Calculated properties

## HfVSb in I4/mmm
DFT-r2SCAN results
states at Fermi level with spin-orbit coupling: 0.48 per eV per atom

## YCu2Sb2 in Cmcm
DFT-r2SCAN results
states at Fermi level with spin-orbit coupling: 0.22 per eV per atom

## Sr2Pd3Sn4Bi in P-4m2
DFT-r2SCAN results
states at Fermi level with spin-orbit coupling: 0.37 per eV per atom

## LiPd2Sn2 in P-3m1
DFT-r2SCAN results
states at Fermi level with spin-orbit coupling: 0.26 per eV per atom

## Nb2MnIr5 in Amm2
DFT-r2SCAN results
states at Fermi level with spin-orbit coupling: 0.38 per eV per atom
cohesive energy with spin-orbit coupling: 6.59 eV/atom

## AuGaSn in Cmc21
DFT-r2SCAN results
states at Fermi level with spin-orbit coupling: 0.29 per eV per atom

## CrPt2Cu in I4/mmm
DFT-r2SCAN results
states at Fermi level with spin-orbit coupling: 0.41 per eV per atom
cohesive energy with spin-orbit coupling: 4.74 eV/atom

## Ca2Ag3Sn4 in Fmmm
DFT-r2SCAN results
states at Fermi level with spin-orbit coupling: 0.39 per eV per atom

## Y3CoBi in P2_1/m
r²SCAN+rVV10 results
states at Fermi level with spin-orbit coupling: 0.74 per eV per atom

## Fe5RhPt4 in Pmmm
DFT-r2SCAN results
states at Fermi level with spin-orbit coupling: 0.43 per eV per atom
cohesive energy with spin-orbit coupling: 5.17 eV/atom

## Li2Cd2SbP in R3m
DFT-r2SCAN results
states at Fermi level with spin-orbit coupling: 0.001 per eV per atom

## Ti2Pd9Te in P4/mmm
DFT-r2SCAN results
states at Fermi level with spin-orbit coupling: 0.51 per eV per atom

## W2Co5Ir in Amm2
DFT-r2SCAN results
states at Fermi level with spin-orbit coupling: 0.53 per eV per atom
cohesive energy with spin-orbit coupling: 5.58 eV/atom

## Au8Ga2Sn in C2/m
DFT-r2SCAN results
states at Fermi level with spin-orbit coupling: 0.31 per eV per atom

## Ni2PtSe6 in C2/m
r²SCAN+rVV10 results
states at Fermi level with spin-orbit coupling: 0.44 per eV per atom

## Bi2PtO4 in P4/ncc
DFT-r2SCAN results
states at Fermi level with spin-orbit coupling: 0.17 per eV per atom

## Y5GaTe4 in I4/m
r²SCAN+rVV10 results
states at Fermi level with spin-orbit coupling: 0.36 per eV per atom

## Eu2CrSnO6 in Fm-3m
r²SCAN+U results
states at Fermi level with spin-orbit coupling: 0.93 per eV per atom

## Cu2PdTe6 in P-31m
r²SCAN+rVV10 results
states at Fermi level with spin-orbit coupling: 0.50 per eV per atom

## Rb3MnNp2Te6 in C2/m
r²SCAN+rVV10 results
states at Fermi level with spin-orbit coupling: 0.19 per eV per atom

## SrIrInSn in R3m
DFT-r2SCAN results
states at Fermi level with spin-orbit coupling: 0.47 per eV per atom

## CeVOTe2 in C2/m
DFT-r2SCAN results
states at Fermi level with spin-orbit coupling: 0.66 per eV per atom

## Ta4W3 in Cm
DFT-r2SCAN results
states at Fermi level with spin-orbit coupling: 0.76 per eV per atom
cohesive energy with spin-orbit coupling: 7.63 eV/atom

## Sc3RhIn3Sn2 in P-62m
DFT-r2SCAN results
states at Fermi level with spin-orbit coupling: 0.33 per eV per atom